First-principles data

Cs2KAlF6 in R-3m | r2SCAN | E_f -3.4 eV per atom
LaGaSb2 in C2221 | PBE | volume 28 Å³/atom
LaEuFe2O6 in Pmn21 | r2SCAN+U | maximum atomic magnetic moment μ_max 6.00 μB | saturation magnetic polarisation Js 0.59 T | energy of the lowest non-ferromagnetic order relative to the ferromagnetic state -138 meV per magnetic atom
NaSrCu2F7 in C2/c | r2SCAN | largest altermagnetic band splitting 0.15 eV | average altermagnetic spin splitting 0.030 eV | energy by which the lowest altermagnetic ordering is favored over its best non-AM competitor 2.2 meV per magnetic atom
Mn4PbSb3 in P63/mmc | r2SCAN | theoretical density 7.46 g/cm^3 | energy relative to the most stable decomposition products 36 meV per atom | cohesive energy of the solid 3.07 eV per atom | N(EF) 0.38 per eV per atom
EuPt2In in Pnma | PBE | E_f -0.7 eV per atom
Mn2FeGe in I4/mmm | r2SCAN | calculated band gap 0.0 eV
Mg13Ni2Pb2 in I4/mmm, spin polarisation off | r2SCAN | calculated band gap 0.0 eV
Ba2BiAt in R-3m | the RPA on the volume (on PBEsol's orbitals) | RPA atomic volume 46.76 Å³/atom
Fe6NiGa in Fm-3m | r2SCAN | magnetic moment per atom 2.1 μ_B/atom
NaCoO2 in I-42d | r2SCAN+U | theoretical density 3.79 g/cm^3 | energy relative to the most stable decomposition products 134 meV per atom
LiIrTe2 in R-3m | r2SCAN | E_f -0.5 eV per atom
Nb3VS6 in P6322 | r2SCAN | theoretical density 4.87 g/cm^3 | energy relative to the most stable decomposition products -49 meV per atom | cohesive energy of the solid 5.58 eV per atom | N(EF) 0.04 per eV per atom
TlHgCl3 in Pnma | r2SCANh | magnetic moment per atom 0.0 μ_B/atom
CoNiBe2 in R-3m | r2SCAN (remark: the magnetic order is undecided) | maximum atomic magnetic moment μ_max 0.24 μB | saturation magnetic polarisation Js 0.00 T | abs(P(EF)) 0.0 % | energy of the lowest non-ferromagnetic order relative to the ferromagnetic state -1 meV per magnetic atom
AgCaPO4 in P3m1 | r2SCAN+rVV10 | E_f -2.3 eV per atom
Ra3AsBr3 in Pm-3m | r2SCAN+rVV10 | magnetic moment per atom 0.0 μ_B/atom
CoRh2Zn in Fm-3m, transition: Curie | PBE linear response, Monte Carlo | TC (linear response) 860 K
DyRuSi in Pnma | PBE | E_f -0.8 eV per atom
LiOH·2H2O in P1 | Slack's formula on r2SCAN+rVV10's elastic constants | phonon thermal conductivity at T = 300 K (Slack model) 1.6 W/m·K
CaLa2TiO6 in P21/c | HSE06 | calculated band gap 5.0 eV
BaRuSbF in P4/nmm | r2SCAN | shear modulus 32 GPa | modulus of elasticity in tension 83 GPa
CoMnO(AsO4) in C2/c | PBE+U | volume 12 Å³/atom
Li2FeGaO4 in Pc | r2SCAN+U | theoretical density 3.86 g/cm^3